a-SiO2 with a surface OH coverage of 4.1 per nm², reaction [C2H2N3]* + HfCl4 → Cl* + [C2H2N3]HfCl3 at a full inhibitor layer of 1,2,4-triazole (bound by triazole + OH* → C2H2N3* + H2O; 3.4 per nm²), 1.45 nm² supercell / r2SCAN+rVV10 (remark: an unconfirmed saddle; one patch of a glass that a learned potential made; the slab has a lower form) / Bader charge on the reacting Si atom in the transition state 3.27 e / Bader charge on the reacting N atom in the transition state -0.91 e / Bader charge on the reacting Hf atom in the transition state 2.46 e / Bader charge on the reacting Cl atom in the transition state -0.75 e